1. Co3Pt2Pd5 [P4/mmm]: DFT-HSE06 net magnetization 0.86 μB per atom
2. Au3Sn [I4/mmm]: MACE-MPA-0 (machine-learned potential) formation energy per atom -0.05 eV atom⁻¹